Computed values

MoWNSi (space group #25) was studied in r²SCAN+SOC, where its enthalpy of formation equals -0.1 eV/atom.

Within r²SCAN+SOC, WTaZr2N2 (space group #99) is found to have an enthalpy of formation of -0.5 eV/atom.

W3Ta2 (space group R-3m) was studied in optB86b-vdW, where its enthalpy of formation equals -0.1 eV/atom.

ordered K0.25Na0.75I (space group #221) was studied in r2SCAN (remark: doubtful: it includes the strain energy of another functional's geometry), where its enthalpy of formation equals -1.6 eV/atom.

ordered Si0.5Sn0.5 (space group #187) was studied in LDA, where its enthalpy of formation equals 0.1 eV/atom.

Within BLYP, Al2Ta3TiC2 (space group #156) (remark: doubtful: it includes the strain energy of another functional's geometry) is found to have an enthalpy of formation of -0.6 eV/atom.

Within r²SCAN+SOC, ZrTaNb2N4 (space group P4mm) (remark: doubtful: it includes the strain energy of another functional's geometry) is found to have an enthalpy of formation of -1.3 eV/atom.

RuMoNb2 (space group #123) was studied in PBEsol, where its enthalpy of formation equals -0.2 eV/atom.

Lu2YB6 (space group #166) was studied in PBEsol, where its enthalpy of formation equals -0.7 eV/atom.

MoTiSi (space group #156) was studied in r2SCAN, where its enthalpy of formation equals 0.0 eV/atom.

Zn2HgSSe2 (space group I-4m2) was studied in PW91 (remark: doubtful: it includes the strain energy of another functional's geometry), where its enthalpy of formation equals -0.6 eV/atom.

CuIr (space group #123) was studied in LDA (remark: doubtful: it includes the strain energy of another functional's geometry), where its enthalpy of formation equals 0.3 eV/atom.

CuGeP2 (space group #122) was studied in PBEsol, where its enthalpy of formation equals -0.1 eV/atom.

Within LDA, YInScN3 (space group #156) (remark: doubtful: it includes the strain energy of another functional's geometry) is found to have an enthalpy of formation of -1.7 eV/atom.

Bi2YO4I (space group #123) was studied in PBEsol, where its enthalpy of formation equals -2.0 eV/atom.

Within r²SCAN+D3(BJ), CaGaN (space group P4/nmm) is found to have an enthalpy of formation of -0.9 eV/atom.

Within PBE, B2NP (space group P-4m2) (remark: doubtful: it includes the strain energy of another functional's geometry) is found to have an enthalpy of formation of -0.3 eV/atom.

Ga2AlP3 (space group P3m1) was studied in PET-OMAD-S (machine-learned potential), where its enthalpy of formation equals -0.5 eV/atom.

Cd2ZnBa3 (space group #164) was studied in PET-OMAD-S (machine-learned potential), where its enthalpy of formation equals -0.2 eV/atom.

Rh2AgNi (space group #139) was studied in PBEsol, where its enthalpy of formation equals 0.3 eV/atom.

Within PW91, Cd2MgS3 (space group #156) is found to have an enthalpy of formation of -1.0 eV/atom.

Within LDA, Hf3VN4 (space group Pm-3m) (remark: not the ground state; doubtful: it includes the strain energy of another functional's geometry) is found to have an enthalpy of formation of -1.9 eV/atom.

Within r2SCAN, TaGe3 (space group #139) is found to have an enthalpy of formation of 0.4 eV/atom.

AlGa2P2N (space group #119) was studied in r2SCAN, where its enthalpy of formation equals -0.4 eV/atom.